First-principles data

According to HSE06 hybrid DFT, the (11$\bar{2}$0) face of hexagonal HfNbCS (space group P$\bar{6}$m2) (5.0 Å thick film) has a DOS within ~0.2 eV of E$_{F}$ of 0.317 states/eV per atom.
At the r2SCAN meta-GGA level, the (110) surface of La2AgCu (space group P4/mmm) (5.2 Å film) shows a DOS within ~0.2 eV of E$_{F}$ of 1.344 states/eV per atom.
At the r2SCAN meta-GGA level, the (100) face of monoclinic CoCu$_{4}$Al$_{5}$ (space group C2/m) (20.0 Å thick film) shows a DOS within ~0.2 eV of E$_{F}$ of 0.374 states/eV per atom.
According to HSE06 hybrid DFT, the (010) face of monoclinic W$_{4}$Ni$_{3}$ (space group Cm) (4.0 Å thick film) (remark: doubtful: the cell's symmetry or starting geometry may have kept it from a lower structure) has a DOS within ~0.2 eV of E$_{F}$ of 0.623 states/eV per atom.
According to r²SCAN+rVV10, the (111) surface of BaBi3 (space group Pm-3m) (11.7 Å film) has a DOS within ~0.2 eV of E$_{F}$ of 0.544 states/eV per atom.
According to DFT-LDA, a sheet of V2Se (space group P4/nmm) (3 layers) has a DOS within ~0.2 eV of E$_{F}$ of 0.829 states/eV per atom.
At the optB88-vdW level, trigonal Ru$_{2}$Co (space group P$\bar{3}$m1) shows a DOS within ~0.2 eV of E$_{F}$ of 1.350 states/eV per atom, a ⟨v$_{F}$⟩ of 3.978 10⁵ m/s, a spin polarization P close to the Fermi level of -1.21 % and a largest single-site spin moment (m$_{max}$) of 0.757 Bohr magnetons.
At the DFT-LDA level, the (11-20) surface of MgTi5 (space group P-6m2) (8.8 Å film) shows a DOS within ~0.2 eV of E$_{F}$ of 1.314 states/eV per atom.
According to MVS, hexagonal Ir$_{3}$Zn (space group P$\bar{6}$m2) has a DOS within ~0.2 eV of E$_{F}$ of 0.827 states/eV per atom and a ⟨v$_{F}$⟩ of 4.112 10⁵ m/s.
At the DFT (PBEsol) level, the (110) face of tetragonal ZrPdIn$_{2}$ (space group P4/mmm) (9.1 Å thick film) shows a DOS within ~0.2 eV of E$_{F}$ of 0.629 states/eV per atom.
At the DFT (PBEsol) level, a (110) film of MgZr2Pt (about 12 Å thick) shows a DOS within ~0.2 eV of E$_{F}$ of 0.733 states/eV per atom.
At the r2SCAN meta-GGA level, the (11$\bar{2}$0) face of rhombohedral PtNi$_{2}$Si$_{4}$ (space group R$\bar{3}$m) (5.5 Å thick film) (remark: doubtful) shows a DOS within ~0.2 eV of E$_{F}$ of 0.280 states/eV per atom.